Computed values

* cubic SnNiMn<sub>2</sub> (space group F-43m): DFT-r2SCAN gain of a spin spiral over the lowest collinear order 0.0 meV per magnetic atom, twist of the spin spiral 0 ° per nm, angle from collinear of the spiral's nearest spins that turn 0.00 °, share of a twist's cost that competing couplings take away 90 %
* triclinic WMn<sub>2</sub>O<sub>5</sub> (space group P-1): r²SCAN+U energy above competing phases 16 meV/atom
* monoclinic ZrInTbS<sub>5</sub> (space group P2<sub>1</sub>/c): r²SCAN+rVV10 volume 22.0 Å³/atom
* cubic CoFeTiSi (110) surface (space group F-43m): DFT-r2SCAN surface energy 2.34 J/m2